Simulation summary

| crystal | space group | system | method | work function [eV] |
|---|---|---|---|---|
| Ba2NbO4 | I4/mmm | (101) surface, ending in Ba over O | r2SCAN | 2.2 |